Simulation summary

| formula | case | method | remark | result |
|---|---|---|---|---|
| [InF₃(H₂O)₄](aq) | pentagonal bipyramidal, singlet | ωB97M-V/SMD//B3LYP-D4 with no outer waters | - | IAO-derived charge on the indium atom 1.66 e; average IAO charge per F ligand -0.73 e; mean q_IAO per H₂O ligand 0.13 e; max q_IAO(H) 0.430 e |
| [In(CHN₄)(H₂O)₅]2+ cation in aqueous media | octahedral, singlet, ligand bound by 1 ring N; ligand, in any protonation state: tetrazolate | ωB97M-V/SMD//B3LYP-D4 with no outer waters | - | IAO-derived charge on the indium atom 1.69 e; intrinsic atomic orbital charge on the tetrazolate ligand -0.62 e; mean q_IAO per H₂O ligand 0.19 e; max q_IAO(H) 0.449 e |
| [In(C₄H₅O₄)(OH)(H₂O)₄]+ in water | octahedral, singlet, ligand bound by 1 carboxyl O, protonated at carboxyl O; ligand, in any protonation state: succinate | ωB97M-V/SMD//B3LYP-D4 with no outer waters | - | IAO-derived charge on the indium atom 1.64 e; intrinsic atomic orbital charge on the succinate ligand -0.72 e; OH ligand charge (IAO) -0.51 e; mean q_IAO per H₂O ligand 0.15 e; max q_IAO(H) 0.443 e |
| [In(NH₃)₅(H₂O)]3+ in water | octahedral, singlet | ωB97M-V/SMD//B3LYP-D4 with no outer waters | - | IAO-derived charge on the indium atom 1.62 e; average net charge per ammonia ligand from IAO population analysis 0.24 e; total IAO partial charge of the H₂O ligand 0.16 e; max q_IAO(H) 0.436 e |
| aqueous [In(H2PO4)(H2O)5]²⁺ | octahedral, singlet, ligand bound by 1 phosphoryl O, protonated at phosphoryl O ×2; ligand, in any protonation state: phosphate | ωB97M-V/SMD//B3LYP-D4 with no outer waters | - | IAO-derived charge on the indium atom 1.71 e; IAO fragment charge of the H₂PO₄ ligand -0.60 e; mean q_IAO per H₂O ligand 0.18 e; max q_IAO(H) 0.449 e |
| [In(C₂H₄N₄)(H₂O)₅]3+ in water | octahedral, singlet, ligand bound by 1 ring N, protonated at ring N; ligand, in any protonation state: 3-amino-1,2,4-triazole | ωB97M-V/SMD//B3LYP-D4 with no outer waters | - | IAO-derived charge on the indium atom 1.69 e; intrinsic atomic orbital charge on the 3-amino-1,2,4-triazole ligand 0.38 e; mean q_IAO per H₂O ligand 0.19 e; max q_IAO(H) 0.450 e |
| [In(C₂H₇NO)₂(H₂O)₂]3+ in water | distorted octahedral, singlet, ligand bound by 2 alcohol OH and 2 amine N, protonated at coordinated alcohol O ×2; ligand, in any protonation state: ethanolamine | ωB97M-V/SMD//B3LYP-D4 with no outer waters | - | IAO-derived charge on the indium atom 1.62 e; mean intrinsic atomic orbital charge per ethanolamine ligand 0.50 e; mean q_IAO per H₂O ligand 0.19 e; max q_IAO(H) 0.447 e |
| [In(C₄H₄O₅)(H₂O)₃]+ in water | octahedral, singlet, ligand bound by 1 alcohol OH and 2 carboxyl O, protonated at coordinated alcohol O; ligand, in any protonation state: L-malate | ωB97M-V/SMD//B3LYP-D4 with no outer waters | - | IAO-derived charge on the indium atom 1.67 e; intrinsic atomic orbital charge on the L-malate ligand -1.26 e; mean q_IAO per H₂O ligand 0.20 e; max q_IAO(H) 0.449 e |
| [In(C₇H₅O₂)(H₂O)₅]2+ cation in aqueous media | octahedral, singlet, ligand bound by 1 carboxyl O; ligand, in any protonation state: benzoate | ωB97M-V/SMD//B3LYP-D4 with no outer waters | - | IAO-derived charge on the indium atom 1.71 e; intrinsic atomic orbital charge on the benzoate ligand -0.58 e; mean q_IAO per H₂O ligand 0.17 e; max q_IAO(H) 0.448 e |
| [In(NH₂OH)(H₂O)₅]3+ in water | octahedral, singlet, ligand bound by 1 O on N, protonated at amine N; ligand, in any protonation state: hydroxylamine | ωB97M-V/SMD//B3LYP-D4 with no outer waters | - | IAO-derived charge on the indium atom 1.73 e; IAO fragment charge of the NH₂OH ligand 0.29 e; mean q_IAO per H₂O ligand 0.20 e; max q_IAO(H) 0.451 e |
| aqueous [InF2(H2O)4]⁺ | octahedral, singlet | ωB97M-V/SMD//B3LYP-D4 with no outer waters | a structure keeps a stray imaginary mode | IAO-derived charge on the indium atom 1.73 e; average IAO charge per F ligand -0.71 e; mean q_IAO per H₂O ligand 0.17 e; max q_IAO(H) 0.442 e |
| [InCl₆]³⁻ dissolved in water | octahedral, singlet | ωB97M-V/SMD//B3LYP-D4 with no outer waters | - | IAO-derived charge on the indium atom 0.93 e; average IAO charge per Cl ligand -0.65 e |
| aqueous [In(C3H2O4)2(H2O)2]⁻ | octahedral, singlet, ligand bound by 4 carboxyl O; ligand, in any protonation state: malonate | ωB97M-V/SMD//B3LYP-D4 with no outer waters | a structure keeps a stray imaginary mode | IAO-derived charge on the indium atom 1.57 e; mean intrinsic atomic orbital charge per malonate ligand -1.45 e; mean q_IAO per H₂O ligand 0.17 e; max q_IAO(H) 0.439 e |
| aqueous [In(C6H5O7)(H2O)3] | octahedral, singlet, ligand bound by 1 alcohol O and 2 carboxyl O, protonated at carboxyl O; ligand, in any protonation state: citrate | ωB97M-V/SMD//B3LYP-D4 with no outer waters | - | IAO-derived charge on the indium atom 1.63 e; intrinsic atomic orbital charge on the citrate ligand -2.18 e; mean q_IAO per H₂O ligand 0.18 e; max q_IAO(H) 0.445 e |
| [In(C₂H₃O₂)₂(H₂O)₄]+ in water | octahedral, singlet, ligand bound by 2 carboxyl O; ligand, in any protonation state: acetate | ωB97M-V/SMD//B3LYP-D4 with no outer waters | - | IAO-derived charge on the indium atom 1.64 e; mean intrinsic atomic orbital charge per acetate ligand -0.58 e; mean q_IAO per H₂O ligand 0.13 e; max q_IAO(H) 0.442 e |